First-principles data

## sodium niobium vanadium sulfide Na2NbVS4 [P-6m2]
DFT-PBEsol results
bulk modulus K: 82 GPa

## Rh3Pt2Ni intermetallic [C2/m]
MACE-MPA-0 (machine-learned potential) results
bulk modulus K: 253 GPa

## hafnium manganese nitride Hf2Mn2N [Cmmm]
PET-OMat-S (machine-learned potential) results
bulk modulus K: 139 GPa

## ruthenium nickel silicide RuNi5Si6 [Pmm2]
DFT-PBEsol results
bulk modulus K: 201 GPa

## strontium gold oxide SrAuO2 [P4/mmm]
DFT-PBEsol results
bulk modulus K: 112 GPa

## iron aluminum silicide Fe9Al2Si [P-3m1]
DFT-PBEsol results
bulk modulus K: 189 GPa

## RuW3Ni2Co2Al8 [Fmmm]
DFT (r2SCAN) results
bulk modulus K: 190 GPa

## CBr3F3Si [C2/m]
rVV10 results
bulk modulus K: 10 GPa

## indium aluminum telluride InAlTe2 [Pnma]
DFT-PBEsol results
bulk modulus K: 20 GPa

## Co4Ru5 [I4/mmm]
SevenNet-0 (machine-learned potential) results
bulk modulus K: 225 GPa

## Ta3Mo5 [Imm2]
PET-OMAD-S (machine-learned potential) results
bulk modulus K: 230 GPa

## CoNi7 intermetallic [Fm-3m]
DFT-PBEsol results
bulk modulus K: 230 GPa

## MnCo4Ga3 intermetallic [Pmmm]
PET-OMat-S (machine-learned potential) results
bulk modulus K: 169 GPa

## magnesium cadmium telluride MgCdTe2 [P4/mmm]
hybrid DFT (HSE06) results
bulk modulus K: 52 GPa

## Zn5In2S8 [I-4m2]
DFT-PBEsol results
bulk modulus K: 59 GPa

## scandium titanium nitride Sc2TiN3 [Cmmm]
MACE-MPA-0 (machine-learned potential) results
bulk modulus K: 227 GPa